With HSE06, we obtain for the point defect Se_O in α-quartz O2Si (overall spin moment 1 μB when the defect charge is +1, 0 μB when it is 0) (remark: such values missed their lab check) an emission FWHM at 0 K for electron capture in charge state +1 of 0.63 eV and a photoluminescence linewidth at 0 K for recombination of a valence-band hole with the defect in charge state 0 of 0.62 eV.
Calculations on the point defect Cr_Zr in baddeleyite (O2Zr) (overall spin moment 1 μB when the defect charge is +1, 2 μB when it is 0) with DD-r2SCAN (remark: such values missed their lab check) yield an emission FWHM at 0 K for electron capture in charge state +1 of 0.58 eV.
Calculations on the H_i-Sn_Ge associate in alpha-Ge (overall spin moment 1 μB when the defect charge is 0, 0 μB when it is -1) with HSE06 (remark: one charge is never the lowest (negative U); such values missed their lab check) yield an emission FWHM at 0 K for electron capture in charge state 0 of 0.09 eV and a photoluminescence linewidth at 0 K for recombination of a valence-band hole with the defect in charge state -1 of 0.07 eV.
Calculations on the point defect Ru_Al in corundum (Al2O3) (overall spin moment 1 μB when the defect charge is 0, 0 μB when it is -1) with HISS (remark: such values missed their lab check) yield an emission FWHM at 0 K for electron capture in charge state 0 of 0.74 eV and a photoluminescence linewidth at 0 K for recombination of a valence-band hole with the defect in charge state -1 of 0.75 eV.
With r2SCAN, we obtain for Ba on Hf's site in monoclinic HfO2 (P21/c) (net spin 1 μB at charge -1 and 0 μB at charge -2) (remark: one charge is never the lowest (negative U); such values missed their lab check) an emission FWHM at 0 K for electron capture in charge state -1 of 0.53 eV.
With HSE06, we obtain for the point defect V_O in β-Ga2O3 (oxygen site having 3 gallium neighbours, mean distance 1.87 Å, excess of spin-up over spin-down worth 1 μB at charge +1 and 0 μB at charge 0, charge +1 relaxed to a metastable form) (remark: one charge is never the lowest (negative U); the host also self-traps holes; such values missed their lab check) a photoluminescence linewidth at 0 K for recombination of a valence-band hole with the defect in charge state 0 of 0.50 eV.
With HSE06, we obtain for the point defect Ga_P in cubic InP (F-43m, cubic) (net spin moment: 0 μB for charge +4, 1 μB for charge +3, metastable defect configuration for charge +3) (remark: it has rearranged away from the named sites; one charge is never the lowest (negative U); such values missed their lab check) an emission FWHM at 0 K for electron capture in charge state +4 of 0.10 eV.
Calculations on Te on Si's site in diamond cubic Si (Fd-3m) (net spin 1 μB at charge +1 and 0 μB at charge 0) with HISS (remark: such values missed their lab check) yield an emission FWHM at 0 K for electron capture in charge state +1 of 0.05 eV and a photoluminescence linewidth at 0 K for recombination of a valence-band hole with the defect in charge state 0 of 0.06 eV.
Calculations on the point defect Pt_Si in beta-N4Si3 (overall spin moment 1 μB when the defect charge is -3, 0 μB when it is -4) with HISS (remark: an unsure charge correction; such values missed their lab check) yield a photoluminescence linewidth at 0 K for recombination of a valence-band hole with the defect in charge state -4 of 0.50 eV.
Calculations on the point defect Au_Si in 4H-CSi (hexagonal Si site, spin moment 2 μB in charge state +1 and 3 μB in charge state 0) with HSE06 (remark: such values missed their lab check) yield an emission FWHM at 0 K for electron capture in charge state +1 of 0.33 eV.
With HISS, we obtain for the point defect B_i in zinc-blende GeSi (atomically ordered alloy, net magnetization 0 μB/cell (q = +1), 1 μB/cell (q = 0), metastable structure at q = +1) (remark: one charge is never the lowest (negative U); such values missed their lab check) a photoluminescence linewidth at 0 K for recombination of a valence-band hole with the defect in charge state 0 of 0.15 eV.
Calculations on Si on N's site in wurtzite GaN (P63mc) (net spin 1 μB at charge +4 and 0 μB at charge +3, in a metastable form at charge +4) with HSE06 (remark: it has rearranged away from the named sites; one charge is never the lowest (negative U); the same atoms are lower as another defect; an unsure charge correction; such values missed their lab check) yield an emission FWHM at 0 K for electron capture in charge state +4 of 0.38 eV.
With r2SCAN, we obtain for the point defect Sn_Al in 2H-AlN (overall spin moment 1 μB when the defect charge is 0, 0 μB when it is -1) (remark: one charge is never the lowest (negative U); such values missed their lab check) a photoluminescence linewidth at 0 K for recombination of a valence-band hole with the defect in charge state -1 of 0.50 eV.
Calculations on Ti on Ge's site in rutile GeO2 (P42/mnm) (net spin 0 μB at charge 0 and 1 μB at charge -1) with HISS (remark: such values missed their lab check) yield a photoluminescence linewidth at 0 K for recombination of a valence-band hole with the defect in charge state -1 of 0.64 eV.
Calculations on the point defect W_Hf in HfO4Zr (Pc, monoclinic) (overall spin moment 1 μB when the defect charge is +1, 2 μB when it is 0) with r2SCAN (remark: such values missed their lab check) yield an emission FWHM at 0 K for electron capture in charge state +1 of 0.52 eV.
Calculations on the point defect V_La in hexagonal La2O3 (P-3m1, trigonal) (net spin moment: 1 μB for charge 0, 0 μB for charge -1, metastable defect configuration for charge 0) with HISS (remark: the same atoms are lower as another defect; such values missed their lab check) yield an emission FWHM at 0 K for electron capture in charge state 0 of 0.48 eV.
Calculations on the H_i-V_O associate in bixbyite In2O3 (Ia-3, cubic) (overall spin moment 0 μB when the defect charge is +3, 1 μB when it is +2) with HSE06 (remark: one charge is never the lowest (negative U); the pair isn't bound at some charges; the host also self-traps holes; such values missed their lab check) yield a photoluminescence linewidth at 0 K for recombination of a valence-band hole with the defect in charge state +2 of 0.39 eV.